* cubic Mg2Ge, Sb on the Ge site, 1 in 8: PBE computed energy of the lowest unoccupied state relative to the highest occupied state 0.000 eV
* tetragonal ZnCr2O4 (I4_1/amd), neutral Li in an interstitial position, 28-atom cell, from the pure elements: PBE ΔEf 1.25 eV
* tetragonal HfTi2N2O (I4mm), neutral Ti on the Hf site, 30-atom cell: LDA average outward relaxation of the first-neighbor shell around the defect -0.035 Å, maximum displacement of a host atom from its unrelaxed position 0.072 Å
* Ni (Fm-3m), (001) surface, 5.3 Å film: PBE spin polarisation in the vicinity of the Fermi level -79.51 %, largest single-site spin moment (m_max) 0.783 Bohr magnetons